Computed values

1. α-cristobalite SiO2(101) with 4.9 single silanols per nm², C atom (in C16H36MgN4; bonded to 3 H and C; C-C 1.52 Å; one of 8 alike) of reacted bis(N,N'-diisopropylacetamidinato)magnesium (turned into C16H36MgN4 (with H2 from the slab, on O)), coverage 0.61 per nm²: HSE06 ΔSCF on r²SCAN+rVV10 geometries (remark: its lab check passed, but had no case like this; other products may be lower) core-level C 1s binding energy (from the vacuum level of the adsorbate-free surface, calibrated to one measured line) 290.56 eV
2. clean Ru(0001), C atom (bonded to 2 F, and to 2 Ru of the surface) of intact adsorbed CF2, surface coverage 0.99 nm⁻²: PBEsol ΔSCF on r²SCAN+rVV10 geometries (remark: its lab check passed, but had no case like this) core-level C 1s binding energy (from the Fermi level, calibrated to one measured line) 286.71 eV